First-principles data

Crystal & Space group & System & Functional & Result \\
\hline
Ca2Ta8C9 & R-3m & - & r2SCAN meta-GGA & total magnetic moment per atom 0.00 Bohr magnetons per atom \\
triclinic SnMoO$_4$F$_2$ & P$\bar{1}$ & NM calculation & r²SCAN+rVV10 & volume per atom 13.1 Å^3/atom \\
tetragonal BiOS & I4/mmm & (112) face & r²SCAN+rVV10 & surface formation energy 0.65 J/m² \\
orthorhombic Ca$_5$Ge$_2$Po$_2$ & Cmce & - & r2SCAN meta-GGA & mass density 4.82 g/cm³; energy above the lowest-energy combination of other phases -22 meV per atom; cohesive energy E$_c$ 3.66 eV atom⁻¹ \\